First-principles data

r²SCAN+rVV10 gives the band of the rock of CH3 bonded to N (mixed with the rock of CH3 bonded to C; the lower in wavenumber of 2 such; 4 modes per cell) at the reacting site after the step O-H* + O-Hf(NEtMe)3* → (O)2Hf(NEtMe)2* + HNEtMe (earlier: Hf(NEtMe)4 binds at O-H and loses NEtMe as HNEtMe) on amorphous SiO2 with 4.1 OH per nm² (1.5 nm² cell) (remark: such values missed their lab check in r2SCAN+rVV10; one small patch, and a learned potential made the glass; the product may have lower forms) an intensity-weighted mean harmonic frequency of 1112 cm^-1.
DFT (r2SCAN) gives a defect pair of a N interstitial defect and Si incorporated on the Hf sublattice in monoclinic HfO2 (P2_1/c) (charge +3, C1 symmetry, local vibrational mode: the highest of 4) (remark: its lab check passed, but had no case like this) a harm. freq. of 1138 cm^-1, a localised-mode wavenumber in the harmonic approximation for ¹⁵N rather than ¹⁴N on the defect's N site of 1110 cm^-1 and an ω_harm (defect ²⁸Si → ³⁰Si) of 1137 cm^-1.
HSE06 at r²SCAN's lattice gives a C interstitial defect in baddeleyite (ZrO2) (charge +2, C1 symmetry, local vibrational mode: the highest of 3) (remark: its lab check passed, but had no case like this) a harm. freq. of 1333 cm^-1.
r²SCAN+rVV10 predicts that the band of the symmetric Si-H stretch of SiH2 bonded to Si (one mode per cell) at the reacting site after the step Si2H6(g) → Si2H5* + H* (at the two atoms of one dimer (bare Si and bare Ge)) on bare Si(001) slab with the (2×1) reconstruction (A_cell = 2.4 nm²) (remark: the product may have lower forms) has a harm. freq. of 2188 cm^-1, a Morse-estimated fundamental ν01 of 2104 cm^-1 and a harmonic freq. (deuterated, H → D) of 1566 cm^-1.
r²SCAN+rVV10 predicts that the band of the rock of NH2 bonded to two Si (one mode per cell) at the reacting site after the step N-MoCl4* + NH3 → N-MoCl3(NH2)* + HCl (earlier: MoCl5 binds at N-H and loses Cl as HCl; one surface proton had also moved) on β-Si3N4(0001) with 6.0 NH2 and 6.0 NH per nm² (1.5 nm² cell) (remark: such values missed their lab check in r2SCAN+rVV10; the product may have lower forms; less sure, as it couples to atoms that were held) has a harm. freq. of 775 cm^-1.
DFT-PBEsol gives the band of the bend of OH bonded to two Al (mixed with the bend of OH bonded to two Al and Hf; the lower in wavenumber of 2 such; one mode per cell) at the reacting site after the step O-H* + HfCl4 → O-HfCl3* + HCl on surface-hydroxylated α-Al2O3(0001) with bridge-bonded OH at an areal density of 15.3 nm⁻² (A_cell = 1.4 nm²) (remark: such values missed their lab check in r2SCAN+rVV10; the product may have lower forms) a harm. freq. of 814 cm^-1.
HSE06 at r²SCAN's lattice predicts that a vacancy of Hf next to interstitial H in HfSiO4 (I41/amd) (charge -1, C1 symmetry, local vibrational mode: the 2nd highest of 3 found about its light atoms, mainly a stretch of Si-O, in a phonon gap) (remark: its lab check passed, but had no case like this; further local modes may be missing) has a harm. freq. of 777 cm^-1.
ωB97X-D3(BJ) gives gaseous ZrCl3 (name: zirconium trichloride) an ω_1 (harmonic, 6 modes in ascending order) of 58 cm^-1, an ω_2 (harmonic, 6 modes in ascending order) of 90 cm^-1, an ω_3 (harmonic, 6 modes in ascending order) of 91 cm^-1, an ω_4 (harmonic, 6 modes in ascending order) of 369 cm^-1, an ω_5 (harmonic, 6 modes in ascending order) of 434 cm^-1 and an ω_6 (harmonic, 6 modes in ascending order) of 434 cm^-1.
HSE06 at r²SCAN's lattice gives a defect pair of a H interstitial defect and Cd incorporated on the Ga sublattice in wurtzite GaN (charge 0, Cs symmetry, local vibrational mode: the 2nd highest of 4, a bend or wag of H across its bond to N) a harm. freq. of 1027 cm^-1.
DFT (r2SCAN) gives a defect pair of an O interstitial and a H interstitial defect in ordered Hf0.5Zr0.5O2 (Pc) (polar orthorhombic phase, Hf and Zr in alternate (001) planes, charge -1, at a 3-fold site of O, C1 symmetry, local vibrational mode: the highest of 3 found about its light atoms, mainly a stretch of O-H) (remark: further local modes may be missing; rough, as the stretch pulls hard on its neighbours) a harm. freq. of 3271 cm^-1, a harmonic frequency with the defect's H replaced by D of 2380 cm^-1 and an ω_harm (¹⁶O→¹⁸O at defect O) of 3261 cm^-1.
DFT (r2SCAN) gives interstitial N in 3C-SiC (F-43m) (3C polytype, charge +2, C2v symmetry, local vibrational mode: the only one, mainly a stretch of C-N) a harm. freq. of 1535 cm^-1, a localised-mode wavenumber in the harmonic approximation for ¹⁵N rather than ¹⁴N on the defect's N site of 1511 cm^-1 and a harmonic wavenumber for ¹²C → ¹³C isotopic substitution at a site 1.27 Å from the N atom of the defect of 1504 cm^-1.